Calculations on a titanium substitutional on tantalum in Ta₂V₃Rh [P6₃/mmc] (substituted fraction x = 1/12) with r²SCAN+SOC yield an energy of substitution of 0.04 eV.
With MACE-MPA-0 (machine-learned potential), we obtain for an iodine substitutional on tellurium in Mg₂Cd₂S₃Te [R3m] (substituted fraction x = 1/4) an energy of substitution of -0.09 eV.
With HSE06, we obtain for a tantalum substitutional on titanium in TiRhPdCu [Pmmm] (substituted fraction x = 1/8) an energy of substitution of 1.07 eV.
With LDA, we obtain for a ruthenium substitutional on titanium in K2NiF4-type strontium orthotitanate (substituted fraction x = 1/5) (remark: doubtful: it includes the strain energy of another functional's geometry) an energy of substitution of 6.67 eV.
With vdW-DF3-opt2, we obtain for Na substituting for Ca in CaCd2 [P63/mmc] (1 in 12) (remark: doubtful: it includes the strain energy of another functional's geometry) an energy of substitution of 0.71 eV.
With PBEsol, we obtain for a selenium substitutional on antimony in K₂Pb₂AsSb [P3m1] (substituted fraction x = 1/4) (remark: doubtful) an energy of substitution of -0.69 eV.
Calculations on a tantalum substitutional on molybdenum (site 2 of 2) in molybdenum mononitride [P6₃/mmc] (substituted fraction x = 1/16) with HSE06 yield an energy of substitution of -2.13 eV.
With PBEsol, we obtain for a barium substitutional on tantalum in tantalum diboride [P3̄m1] (substituted fraction x = 1/18) an energy of substitution of 7.08 eV.